DFT results

KCdLuH6 in P3m1 by optB86b-vdW → conduction-band effective mass 0.39 m₀
SnGeHf2O8 in Cmm2, at 8 GPa by DFT (r2SCAN) → conduction-band effective mass 0.47 m₀
Mg2Zn2SeTe3 in Pm by PBE+D3 → conduction-band effective mass 0.11 m₀
3C-SiC in F-43m, +0.75% uniaxial strain along [110] by DFT (r2SCAN) (remark: doubtful: the result may have an error that comes from the set-up or the analysis) → conduction-band effective mass 0.30 m₀; vs experiment: unstrained SiC (zincblende, F-43m): electron mass 0.31 m_e
ordered Ge0.75Si0.25O2 in P2/m, (100) plane strained biaxially by +1% by PW91 → conduction-band effective mass 0.25 m₀
NaMnO2 in P-1 by DFT (PBEsol) (remark: doubtful) → conduction-band effective mass 1.90 m₀
CsRbBi2F8 in P2/m, ε_biax = +1% in the (010) plane, all other strains zero by DFT (PBEsol) (remark: doubtful) → conduction-band effective mass 1.23 m₀
InGaB2N4 in Amm2 by DFT (PBEsol) → conduction-band effective mass 0.27 m₀
NaBiO2 in C2/c, +1.5% uniaxial strain parallel to [001] by DFT (PBE) → conduction-band effective mass 0.44 m₀
CsCl-type CsI in Pm-3m, at 8 GPa by SCAN → conduction-band effective mass 0.40 m₀; vs experiment: CsI (CsCl type, Pm-3m) at ambient pressure: electron mass 0.42 m_e (band mass, not polaron mass)
ordered Ge2.5Si0.5N4 in R-3m, uniaxial strain ∥ [1-100]: -3.6%, transverse dimensions constant by rSCAN → conduction-band effective mass 0.35 m₀
MoWSSe3 in P3m1 by GFN1-xTB (tight binding) (remark: doubtful: it relaxed to a cell whose proportions differ from the given one's by over 8%) → conduction-band effective mass 0.93 m₀
Cu2WS4, sheet, uniaxial strain of +2% in the sheet plane, transverse to the shortest primitive vector by PW91+U → conduction-band effective mass 1.24 m₀
Ga3AlAs3Sb in Pmm2 by DFT (PBEsol) → conduction-band effective mass 0.03 m₀
baddeleyite-type HfO2, (001) plane strained biaxially by +4.5% by DFT (PBEsol) → conduction-band effective mass 1.40 m₀
GeSiN2O in Cm by DFT (PBEsol) → conduction-band effective mass 0.41 m₀
Bi2S3, sheet, both in-plane lattice constants changed by +2% by DFT (r2SCAN) → conduction-band effective mass 0.22 m₀
H in Cmmm, [010]–[100] shear strain: +2.25% by DFT (LDA) (remark: doubtful: this method may have relaxed the cell to another structure than the given one) → conduction-band effective mass 0.48 m₀
MgZnSi2N4 in Pc by DFT (PBEsol) → conduction-band effective mass 0.34 m₀
ordered Sn0.5Si0.5O2 in I4_1md by vdW-DF2 → conduction-band effective mass 0.30 m₀
Cd2TiSnO6 in R3, (0001) plane strained biaxially by -1% by DFT (r2SCAN) → conduction-band effective mass 0.36 m₀
YInAlN3 in I4mm by mBJ → conduction-band effective mass 0.19 m₀
LiPb2O6I in Fm-3m, (111) plane strained biaxially by -1.5% by DFT (PBE) → conduction-band effective mass 0.87 m₀
ScAl3B2N6 in Cm by DFT (PBEsol) → conduction-band effective mass 1.91 m₀